At the r²SCAN level, the (100) surface of Sr8RhSi2O14 (space group C2) (ending in O over O and Sr) shows a calculated electronic band gap of the surface of 0.43 eV.
According to r²SCAN+rVV10, the (10-1) surface of C17H9Cl2NO3Pb (space group P-1) (ending in HCl (out of C2OH2Cl) over H (out of CH2), CH (out of CH2), C2OH (out of C2OH2Cl) and C) has a calculated electronic band gap of the surface of 1.74 eV.